harmonic transition-state theory on RPBE//rev-vdW-DF2 gives the reaction Cu(CH3CH(CH2)CH3)* + H* → Cu* + CH3CH(CH3)CH3* on Al/Cu-terminated θ-CuAl2(101) (remark: a bond is so stretched that an adsorbate may be little more than its pieces; the barrier may be far too high, as the path may not begin at the reactant's lowest pose; the path may not begin at the reactant's pose) a log10 of the forward rate constant in site⁻¹ s⁻¹ at 200 °C and unit coverages of 3.4, a log10 of the forward rate constant in site⁻¹ s⁻¹ at 300 °C and unit coverages of 5.2 and a log10 of the forward rate constant in site⁻¹ s⁻¹ at 400 °C and unit coverages of 6.4. harmonic transition-state theory on optB88-vdW//rev-vdW-DF2 predicts that the elementary step SiCl₄* → SiCl₃* + Cl* on the Si termination of Mo₃Si(110) at 11.8 nm⁻² N precoverage (surface cell area 1.35 nm²) (remark: the same calculation in rev-vdW-DF2 missed its lab check on clean surfaces' barriers; the surface itself rearranges; the layer rearranges into a lower form than its reference; the layer has a lower arrangement that the search missed; counts from the reactant's rearranged layer; may include a further rebuilding of the surface) has a log10 k_fwd (s⁻¹) at 200 °C of 7.4, a log10 k_fwd (s⁻¹) at 300 °C of 8.2 and a log10 k_fwd (s⁻¹) at 400 °C of 8.8. harmonic transition-state theory on rev-vdW-DF2 gives N₂O* dissociation to N₂* + O* on Cl/Rh(111) with 6.0 Cl atoms/nm² (surface cell area 1.01 nm²) (remark: this method missed its lab check on clean surfaces' barriers) a log10 k_fwd (s⁻¹) at 200 °C of 7.5, a log10 k_fwd (s⁻¹) at 300 °C of 8.3, a log10 k_fwd (s⁻¹) at 400 °C of 8.8, a log10 of the reverse rate coefficient in s⁻¹ per surface site at 300 °C, for unit coverages of the reacting species of -9.1 and a log10 of the probability of reaction per impinging gas molecule at 300 °C, provided the layer does not block it of -2.9. harmonic transition-state theory on optB88-vdW//rev-vdW-DF2 gives the reaction cyclo[CCCHCHCH]* → CCHCHCHC* on Al-terminated D023-ZrAl3(110) (remark: the same calculation in rev-vdW-DF2 missed its lab check on barriers) a log10 k_fwd (s⁻¹) at 200 °C of 3.9, a log10 k_fwd (s⁻¹) at 300 °C of 5.6, a log10 k_fwd (s⁻¹) at 400 °C of 6.8 and a common logarithm of the rate constant of the back reaction in s⁻¹ at 300 °C of 9.4. harmonic transition-state theory on optB88-vdW//rev-vdW-DF2 gives the elementary step CHC* → C2* + H* at the Si/Ti-terminated (0001) surface of Ti₅Si₃ (remark: the same calculation in rev-vdW-DF2 missed its lab check on barriers; the program warned about an electronic state) a log10 k_fwd (s⁻¹) at 200 °C of 0.3, a log10 k_fwd (s⁻¹) at 300 °C of 2.6 and a log10 k_fwd (s⁻¹) at 400 °C of 4.2. harmonic transition-state theory on optB88-vdW//rev-vdW-DF2 gives the reaction Ti(CH3)Cl3* → Ti(CH2)Cl3* + H* on Al-terminated γ-TiAl(110) precovered with 8.8 Cl per nm² (surface cell area 1.37 nm²) (remark: the same calculation in rev-vdW-DF2 missed its lab check on clean surfaces' barriers; the surface itself rearranges; the layer rearranges into a lower form than its reference; an adsorbed state may be short-lived; the layer has a lower arrangement that the search missed; counts from the reactant's rearranged layer; the search may have missed a lower arrangement of the layer; may include a further rebuilding of the surface; the layer is metastable; may be too fast, as any rise to the separated fragments isn't counted) a log10 k_fwd (s⁻¹) at 200 °C of -1.0, a log10 k_fwd (s⁻¹) at 300 °C of 1.2 and a log10 k_fwd (s⁻¹) at 400 °C of 2.8. harmonic transition-state theory on r2SCAN+rVV10//rev-vdW-DF2 predicts that the reaction HfH(cyclo[CCHCHCHCH])Cp(NH)Cl* → HfH(cyclo[CCHCHCHCH])(NH)Cl* + (Cp)* on Hf/N-terminated HfN(100) (remark: the same calculation in rev-vdW-DF2 missed its lab check on barriers) has a log10 k_fwd (s⁻¹) at 200 °C of -3.5, a log10 k_fwd (s⁻¹) at 300 °C of -0.6, a log10 k_fwd (s⁻¹) at 400 °C of 1.4 and a log10 of the reverse rate coefficient in s⁻¹ per surface site at 300 °C, for unit coverages of the reacting species of -2.2. harmonic transition-state theory on optB88-vdW//rev-vdW-DF2 predicts that CH₃OH* dissociation to CH₃O* + H* on I/Mo(321) with 6.3 I atoms/nm² (surface cell area 1.11 nm²) (remark: the same calculation in rev-vdW-DF2 missed its lab check on clean surfaces' barriers; the layer rearranges into a higher form than its reference, and a lower one may exist) has a log10 k_fwd (s⁻¹) at 200 °C of 8.3, a log10 k_fwd (s⁻¹) at 300 °C of 9.0, a log10 k_fwd (s⁻¹) at 400 °C of 9.5 and a log10 of the reverse rate coefficient in s⁻¹ per surface site at 300 °C, for unit coverages of the reacting species of -1.5. harmonic transition-state theory on r2SCAN+rVV10//rev-vdW-DF2 predicts that the reaction Al(C2H5)(Cp)* → Al(Cp)* + C2H5* on Al/Ru-terminated RuAl(110) (remark: the same calculation in rev-vdW-DF2 missed its lab check on barriers; an adsorbate's ring lies on the surface, and has nearly left its metal; the slab's lower magnetic state isn't used) has a log10 k_fwd (s⁻¹) at 200 °C of 6.6, a log10 k_fwd (s⁻¹) at 300 °C of 7.5, a log10 k_fwd (s⁻¹) at 400 °C of 8.1 and a log10 of the reverse rate coefficient in s⁻¹ per surface site at 300 °C, for unit coverages of the reacting species of 9.3. harmonic transition-state theory on RPBE//rev-vdW-DF2 predicts that the reaction CH3* → CH2* + H* on Si-terminated TaSi2(10-12) precovered with 7.9 CH3 per nm² (surface cell area 1.53 nm²) (remark: the surface itself rearranges; the layer rearranges into a higher form than its reference, and a lower one may exist; the layer has a lower arrangement that the search missed) has a log10 k_fwd (s⁻¹) at 200 °C of 6.9, a log10 k_fwd (s⁻¹) at 300 °C of 7.8 and a log10 k_fwd (s⁻¹) at 400 °C of 8.5. harmonic transition-state theory on rev-vdW-DF2 predicts that CH₂CH(O)CCH(ads) → CHCCH(CH)O(ads) + H(ads) on the Ir(100) surface (remark: this method missed its lab check on barriers) has a log10 k_fwd (s⁻¹) at 200 °C of 10.0, a log10 k_fwd (s⁻¹) at 300 °C of 10.6, a log10 k_fwd (s⁻¹) at 400 °C of 11.0 and a log10 of the reverse rate coefficient in s⁻¹ per surface site at 300 °C, for unit coverages of the reacting species of 7.3. harmonic transition-state theory on r2SCAN+rVV10//rev-vdW-DF2 gives CH₂C(O)CHCHCHC(ads) → CH₂C(O)CCHCHC(ads) + H(ads) on the Pt(111) surface (remark: the same calculation in rev-vdW-DF2 missed its lab check on barriers) a log10 k_fwd (s⁻¹) at 200 °C of 4.6, a log10 k_fwd (s⁻¹) at 300 °C of 6.3, a log10 k_fwd (s⁻¹) at 400 °C of 7.5 and a log10 of the reverse rate coefficient in s⁻¹ per surface site at 300 °C, for unit coverages of the reacting species of 5.3. harmonic transition-state theory on RPBE//rev-vdW-DF2 predicts that the reaction Ru(CH2CHCH2)2(cod)* → Ru(CH2CHCH2)(cod)* + CH2CHCH2* on Ru(0001) precovered with 1.9 CH2CHCH2 per nm² (1.59 nm² cell, cod: 1,5-cyclooctadiene) (remark: the path may rise further; a lower path may have been missed; only an estimate, as no saddle converged; may be too fast, as any rise to the separated fragments isn't counted; the reactant is unbound in this method, so this means little) has a log10 k_fwd (s⁻¹) at 200 °C of 5.6, a log10 k_fwd (s⁻¹) at 300 °C of 6.9 and a log10 k_fwd (s⁻¹) at 400 °C of 7.9. harmonic transition-state theory on r2SCAN+rVV10//rev-vdW-DF2 predicts that the reaction SiHCl3* → SiCl3* + H* on Si-terminated CoSi2(111) precovered with 0.7 iPr-dad per nm² (1.49 nm² cell, iPr-dad: 1,4-diisopropyl-1,4-diazabutadiene) (remark: the same calculation in rev-vdW-DF2 missed its lab check on clean surfaces' barriers; DFT didn't follow the whole path; may be too fast, as any rise to the separated fragments isn't counted) has a log10 k_fwd (s⁻¹) at 200 °C of 9.2, a log10 k_fwd (s⁻¹) at 300 °C of 9.7, a log10 k_fwd (s⁻¹) at 400 °C of 10.1 and a log10 of the probability of reaction per impinging gas molecule at 300 °C, provided the layer does not block it of -2.1. harmonic transition-state theory on r2SCAN+rVV10//rev-vdW-DF2 gives the reaction SiN(CH3)2* → N(CH3)2* + Si* on Sc/Si-terminated ScSi(010) (axes c < a < b) (remark: the same calculation in rev-vdW-DF2 missed its lab check on barriers) a log10 k_fwd (s⁻¹) at 200 °C of 9.2, a log10 k_fwd (s⁻¹) at 300 °C of 9.9, a log10 k_fwd (s⁻¹) at 400 °C of 10.4 and a log10 of the reverse rate coefficient in s⁻¹ per surface site at 300 °C, for unit coverages of the reacting species of 4.6. harmonic transition-state theory on rev-vdW-DF2 predicts that RhCl₂* dissociation to RhCl* and Cl* on the Al/Rh-terminated RhAl(110) surface at a preadsorbed CH coverage of 7.9 nm⁻² (surface cell area 1.01 nm²) (remark: this method missed its lab check on clean surfaces' barriers; the surface itself rearranges; the barrier may be too high, as the path starts above the reactants' lowest state; the saddle has no imaginary mode on a rigid slab; the layer rearranges into a higher form than its reference, and a lower one may exist; the search may have missed a lower arrangement of the layer; the barrier may be too low, as DFT didn't follow the whole path) has a log10 k_fwd (s⁻¹) at 200 °C of -2.9, a log10 k_fwd (s⁻¹) at 300 °C of -0.2, a log10 k_fwd (s⁻¹) at 400 °C of 1.7 and a log10 of the reverse rate coefficient in s⁻¹ per surface site at 300 °C, for unit coverages of the reacting species of 2.4. harmonic transition-state theory on rev-vdW-DF2 gives the reaction Si3H8* → SiH3SiH2* + SiH3* on Si-terminated IrSi(011) (axes b < a < c) precovered with 5.1 F per nm² (surface cell area 1.57 nm²) (remark: this method missed its lab check on clean surfaces' barriers; an adsorbed state may be short-lived; it may split as it lands; the surface itself rearranges; only an estimate, as no saddle converged; further bonds break past the saddle) a log10 k_fwd (s⁻¹) at 200 °C of 8.8, a log10 k_fwd (s⁻¹) at 300 °C of 9.3 and a log10 k_fwd (s⁻¹) at 400 °C of 9.6. harmonic transition-state theory on r2SCAN+rVV10//rev-vdW-DF2 gives the reaction TaH3(NH3)Cp2* → TaH3Cp2* + NH3* on N-terminated ε-TaN(10-11) (remark: the same calculation in rev-vdW-DF2 missed its lab check on barriers; an adsorbate's ring lies on the surface, and has nearly left its metal) a log10 k_fwd (s⁻¹) at 200 °C of 6.5, a log10 k_fwd (s⁻¹) at 300 °C of 7.7, a log10 k_fwd (s⁻¹) at 400 °C of 8.5 and a log10 of the reverse rate coefficient in s⁻¹ per surface site at 300 °C, for unit coverages of the reacting species of -8.3. harmonic transition-state theory on optB88-vdW//rev-vdW-DF2 gives the reaction Cu(acac)* + H* → Cu* + Hacac* on Al/Cu-terminated η2-CuAl(001) (axes b < c < a) (Hacac: acetylacetone (enol), acac: acetylacetonate) (remark: the same calculation in rev-vdW-DF2 missed its lab check on barriers; the saddle is only one stage's, and another may be higher; DFT didn't follow the whole path) a log10 of the forward rate constant in site⁻¹ s⁻¹ at 200 °C and unit coverages of -5.5, a log10 of the forward rate constant in site⁻¹ s⁻¹ at 300 °C and unit coverages of -2.3, a log10 of the forward rate constant in site⁻¹ s⁻¹ at 400 °C and unit coverages of 0.0 and a log10 of the reverse rate coefficient in s⁻¹ per surface site at 300 °C, for unit coverages of the reacting species of 2.2. harmonic transition-state theory on RPBE//rev-vdW-DF2 predicts that the reaction Pt(CH3)3(Cp)* → Pt(CH3)2(Cp)* + CH3* on Si-terminated PtSi(011) (axes b < a < c) precovered with 17.7 Pt per nm² (surface cell area 1.58 nm²) (remark: an adsorbed state may be short-lived; the barrier may be far too high, as the path may not begin at the reactant's lowest pose; may be too fast, as any rise to the separated fragments isn't counted) has a log10 k_fwd (s⁻¹) at 200 °C of 2.2, a log10 k_fwd (s⁻¹) at 300 °C of 4.3 and a log10 k_fwd (s⁻¹) at 400 °C of 5.7. harmonic transition-state theory on RPBE//rev-vdW-DF2 predicts that the reaction Hf(CH3O)(MeCp)(CH3)* → Hf(CH3O)(MeCp)* + CH3* on Si-terminated HfSi(210) (axes b < c < a) has a log10 k_fwd (s⁻¹) at 200 °C of 2.6, a log10 k_fwd (s⁻¹) at 300 °C of 4.4, a log10 k_fwd (s⁻¹) at 400 °C of 5.7 and a log10 of the reverse rate coefficient in s⁻¹ per surface site at 300 °C, for unit coverages of the reacting species of 9.1. harmonic transition-state theory on RPBE//rev-vdW-DF2 gives the reaction Ti(CH3)2Cp2* → Ti(CH2)(CH3)Cp2* + H* on Si/Ti-terminated C54-TiSi2(131) (axes a < b < c) (remark: the barrier may be too low, as DFT didn't follow the whole path) a log10 k_fwd (s⁻¹) at 200 °C of 1.7, a log10 k_fwd (s⁻¹) at 300 °C of 3.3, a log10 k_fwd (s⁻¹) at 400 °C of 4.5 and a common logarithm of the reaction probability per molecule striking the surface from the gas at 300 °C of -11.1. harmonic transition-state theory on RPBE//rev-vdW-DF2 predicts that the MoOBr₂–O bond-breaking step MoO₂Br₂* → MoOBr₂* + O* on Si-terminated t-MoSi₂(112) with 4.0 N(CH₃)₂ nm⁻² preadsorbed (surface cell area 1.24 nm²) (remark: the surface itself rearranges; may be too fast, as any rise to the separated fragments isn't counted; the reactant is unbound in this method, so this means little) has a log10 k_fwd (s⁻¹) at 200 °C of 9.8, a log10 k_fwd (s⁻¹) at 300 °C of 10.3 and a log10 k_fwd (s⁻¹) at 400 °C of 10.7. harmonic transition-state theory on r2SCAN+rVV10//rev-vdW-DF2 predicts that the reaction ScCp2Cl* → Sc(cyclo[CCHCHCHCH])CpCl* + H* on Al/Sc-terminated Al3Sc(111) precovered with 2.5 (Cp) per nm² (surface cell area 2.03 nm²) (remark: the same calculation in rev-vdW-DF2 missed its lab check on clean surfaces' barriers; an adsorbed state may be short-lived; the surface itself rearranges; may be too fast, as any rise to the separated fragments isn't counted) has a log10 k_fwd (s⁻¹) at 200 °C of 0.8, a log10 k_fwd (s⁻¹) at 300 °C of 2.7 and a log10 k_fwd (s⁻¹) at 400 °C of 4.1.